At the GGA-PBEsol level, BiMnO₃ (R3, no. 146) (remark: not the ground state) shows a ΔEf of -1.45 eV/atom.
According to EAM (force field), CoNi₂Pd (P3m1, no. 156) (remark: without LO-TO splitting) has a highest-frequency Γ mode without LO–TO splitting of 291 cm^-1.
At the GGA-PBEsol level, SnCdS2 (P4/mmm) shows a density of states within about 0.2 eV of the Fermi energy of 0.186 states/eV per atom.
According to HSE06@PBE, CPb₂O₆ (C2, no. 5) has a calculated energy gap of 1.26 eV.
At the GGA-PBE level, tetragonal BaO₂ (uniaxial strain ∥ [110]: +1.5%) shows a harmonic mean of the directional hole effective masses of 2.810 m_e, an E(ε) − E(0) of 1.213 meV atom⁻¹ and a longitudinal stress in uniaxial tension (+) or compression (−) of 1.484 GPa.
At the r²SCAN+rVV10 level, PbTiS₃ (Pm3̄m, no. 221) (under an applied pressure of 1.5 GPa) shows a density of states within about 0.2 eV of the Fermi energy of 0.221 states/eV per atom.
According to GGA-PBEsol, NbP (P6₃/mmc, no. 194) (initial structure: NiAs type) has a density ρ of 6.634 g/cm³, an average nearest-neighbor distance of 2.523 Å, a lattice parameter a of 3.271 Å, a c-axis lattice parameter of 6.691 Å and a shortest interatomic distance involving Nb of 2.523 Å. When NbP (tetragonal, I41md) is measured, the density is 6.5 g/cm³ (298 K).
According to GGA-PBEsol, Sc₂O₃ (R3̄c, no. 167) (uniaxial strain ∥ [0001]: +2%) has a lowest zone-center optical phonon frequency (negative if imaginary) of 197.9 cm^-1, an average electronic part of the relative permittivity of 4.817, a long-wavelength refractive index n∞ averaged over polarisation directions of 2.195 and a birefringence (ne − no) of -0.067. Experimentally, unstrained Sc2O3 (Ia-3) has an electronic permittivity of 3.96 (square of refractive index). Experimentally, unstrained Sc2O3 (phase not stated) has a refractive index of 1.994 (at 589 nm, only one index listed).
According to GGA-PBEsol, LiCuB₂C₂ (P3̄m1, no. 164) has a lattice parameter a of 2.747 Å, a density ρ of 4.122 g/cm³ and an average nearest-neighbor distance of 1.848 Å.
At the rev-vdW-DF2 level, GaAl2As3 (Imm2) (+3% biaxial strain in the (001) plane, other dimensions held) shows a harmonic mean of the directional hole effective masses of 0.139 m_e.
According to GGA-PBEsol, Na2CoSiO4 (C2/m) has a ΔEf of -1.90 eV/atom.
According to GGA-PBEsol, ordered YIn₀.₅Ga₀.₅O₃ (P6̄m2, no. 187) (under an applied pressure of 12 GPa) has a lattice parameter a of 3.515 Å, a c-axis lattice parameter of 11.52 Å, a density ρ of 6.174 g/cm³, an average nearest-neighbor distance of 2.016 Å, a d_min(Y–first shell) of 2.225 Å and a maximum first-shell bond length around yttrium of 2.242 Å.